Calculations on the neutral point defect Sc_{Pd} in ScPdGa5 (space group P4/mmm) (periodic cell with 28 atoms) with DFT (r2SCAN) yield a DOS near EF (about ±0.4 eV) of 0.347 states/eV per atom. With DFT (r2SCAN), we obtain for the point defect Be_{Cu} in L12 AuCu3 (1 out of 24) a length of lattice vector a of 3.728 Å, an avg. dopant–NN distance (12 neighbors) of 2.610 Å and a volumetric strain based on volume per atom of -0.718 %.